Computed values

A neutral As-site vacancy (site 5 of 5) in AlAs5Ga4 (space group Cm, No. 8) (relative to the pure elements, supercell of 30 atoms) was studied in MACE-MPA-0 (machine-learned potential), where its formation energy E_f equals 2.81 eV.
Within PBEsol, BaBiCa2N (space group P4/mmm, No. 123) (remark: doubtful) is found to have a G_VRH of 36.13 GPa, a Young's modulus (Voigt–Reuss–Hill average) of 87.11 GPa, a Poisson's ratio (Voigt–Reuss–Hill average) of 0.206, a longitudinal sound speed in the polycrystalline material of 4.226 km s⁻¹, a transverse sound velocity v_t of the polycrystalline aggregate of 2.573 km s⁻¹ and a Debye temperature derived from elastic moduli of 282.7 K.
BiFeO6Sc2 (space group R3, No. 146) was studied in PBEsol, where its cell parameter a equals 5.428 angstrom and its lattice constant c equals 14.21 angstrom.
Within HSE03, a neutral Hf-site vacancy in a sheet of HfSe4Zr (simulation box of 24 atoms) is found to have a conduction band minimum below the vacuum level of 6.26 eV.